Calculated properties

WIr2Co (space group Cmcm) by PBEsol+DMFT => theoretical band gap 0.00 eV